Calculations on Na2AuP (space group Cmcm) (+0.5% uniaxial strain along [001]) with GGA-PBE yield a minimum optical phonon frequency ω_min at the Γ point (imaginary modes negative) of 24.68 cm-1.